Simulation summary

Calculations on an O atom (of a hydroxyl; neighbours Zn at 1.95 Å (which has 3 O), In at 2.13 Å (4 O); H at 0.974 Å; 0.97 Å from the defect) at an O vacancy holding two H (charge +2; as one H on metal and a hydroxyl; the missing O was bonded to 2 In and 1 Ga; nearest metals Ga at 1.7 Å, In at 2.0 Å, In at 2.3 Å, In at 3.6 Å and Zn at 4.6 Å) in a-InGaZnO$_{4}$ (low density, 4.75 g/cc) with HSE06 on r2SCAN geometries (remark: such values missed their lab check; a learned potential made the glass) yield a C_Q (e²qQ/h) of ¹⁷O of 7.14 MHz and a quadrupole asymmetry parameter η of 0.54.